Computed values

| Crystal | Symmetry | System | Method | Remark | Result |
|---|---|---|---|---|---|
| Hf3Si2 | P4/mbm | Nb substituting for Si, 1 in 12 | DFT-PBEsol | - | D(E) averaged from about 0.4 eV below to about 0.4 eV above EF 0.650 states/eV per atom |
| hcp Ba | P63/mmc | neutral He interstitial, 36-atom cell | DFT-r2SCAN | - | D(E) averaged from about 0.4 eV below to about 0.4 eV above EF 1.708 states/eV per atom |
| Al3Co2Ir | P4/mmm | manganese dopant on an iridium site (Mn_Ir), substituted fraction x = 1/4 | HSE03 | - | D(E) averaged from about 0.4 eV below to about 0.4 eV above EF 0.292 states/eV per atom; degree of spin polarisation around EF -7.35 %; net spin magnetic moment per cell 9.375 μB; maximum spin magnetic moment on a single atom 3.876 μB |
| Ba2InPd4Sn3 | P-4m2 | neutral indium-on-palladium antisite defect (In_Pd) (site 3 of 3), supercell size: 30 atoms | DFT-PBEsol | - | D(E) averaged from about 0.4 eV below to about 0.4 eV above EF 0.555 states/eV per atom |
| HfTiMoPd | P4mm | neutral Hf-on-Pd antisite, 32-atom cell | DFT-PBEsol | - | D(E) averaged from about 0.4 eV below to about 0.4 eV above EF 0.745 states/eV per atom |
| C8HfTa3V4 | Pm | niobium dopant on a vanadium site (Nb_V) (site 2 of 4), substituted fraction x = 1/8 | HISS | - | D(E) averaged from about 0.4 eV below to about 0.4 eV above EF 0.302 states/eV per atom |
| cubic BaNbO3 | - | - | r²SCAN+SOC | - | D(E) averaged from about 0.4 eV below to about 0.4 eV above EF 0.254 states/eV per atom |
| Pd2Si2Yb | I4/mmm | neutral ytterbium vacancy (V_Yb), supercell size: 25 atoms | MS-B86bl | - | D(E) averaged from about 0.4 eV below to about 0.4 eV above EF 0.507 states/eV per atom |
| Co3Ge2Si | P6/mmm | - | DFT (LDA) | doubtful | D(E) averaged from about 0.4 eV below to about 0.4 eV above EF 0.605 states/eV per atom |
| CsCu4S3 | P4/mmm | manganese dopant on a copper site (Mn_Cu), substituted fraction x = 1/16 | SOGGA | - | D(E) averaged from about 0.4 eV below to about 0.4 eV above EF 0.455 states/eV per atom; degree of spin polarisation around EF 16.59 %; net spin magnetic moment per cell 3.978 μB; maximum spin magnetic moment on a single atom 3.732 μB |
| MgNi3Ti2 | P4/mmm | - | DFT-PBEsol | - | D(E) averaged from about 0.4 eV below to about 0.4 eV above EF 0.953 states/eV per atom |
| Al9Cu2Ni2Pt2 | P-3m1 | - | r²SCAN+SOC | - | D(E) averaged from about 0.4 eV below to about 0.4 eV above EF 0.196 states/eV per atom |
| RhZn7 | Fm-3m | - | DFT-PBEsol | - | D(E) averaged from about 0.4 eV below to about 0.4 eV above EF 0.340 states/eV per atom |
| omega-B2W | - | - | DFT (LDA) | - | D(E) averaged from about 0.4 eV below to about 0.4 eV above EF 0.265 states/eV per atom |
| CeNi2Al3 | P6/mmm | Lu substituting for Ce, 1 in 6 | MS1 | doubtful: the result may have an error that comes from the set-up or the analysis | D(E) averaged from about 0.4 eV below to about 0.4 eV above EF 1.046 states/eV per atom |
| TiCoPtCu | Pmmm | Cd substituting for Cu, 1 in 8 | DFT-PBEsol | - | D(E) averaged from about 0.4 eV below to about 0.4 eV above EF 0.565 states/eV per atom |
| Al3Ir | P63/mmc | - | vdW-DF-cx | - | D(E) averaged from about 0.4 eV below to about 0.4 eV above EF 0.226 states/eV per atom |
| TaAl7 | Fm-3m | - | WC | - | D(E) averaged from about 0.4 eV below to about 0.4 eV above EF 0.611 states/eV per atom |
| CaGaPt | P-6m2 | neutral platinum-on-gallium antisite defect (Pt_Ga), supercell size: 36 atoms | HSEsol | - | D(E) averaged from about 0.4 eV below to about 0.4 eV above EF 0.435 states/eV per atom |
| Ag2Au8Cr | P-1 | - | DFT-PBEsol | not the ground state | D(E) averaged from about 0.4 eV below to about 0.4 eV above EF 0.381 states/eV per atom; degree of spin polarisation around EF 19.89 %; G_VRH 35.08 GPa; modulus of elasticity (Hill average) 97.96 GPa; maximum spin magnetic moment on a single atom 3.612 μB; ν (Hill average) 0.396 |
| AgAlY | P-6m2 | - | DFT-r2SCAN | - | D(E) averaged from about 0.4 eV below to about 0.4 eV above EF 0.518 states/eV per atom |
| Pd3Rh | Pm-3m | neutral palladium vacancy (V_Pd), supercell size: 32 atoms | r²SCAN+SOC | - | D(E) averaged from about 0.4 eV below to about 0.4 eV above EF 1.562 states/eV per atom |
| CaMgAgGa | F-43m | Li substituting for Ag, 1 in 8 | optPBE-vdW | - | D(E) averaged from about 0.4 eV below to about 0.4 eV above EF 0.458 states/eV per atom |
| Fe2Nb | Fd-3m | - | TPSS | - | D(E) averaged from about 0.4 eV below to about 0.4 eV above EF 1.277 states/eV per atom; degree of spin polarisation around EF -3.49 %; maximum spin magnetic moment on a single atom 1.628 μB |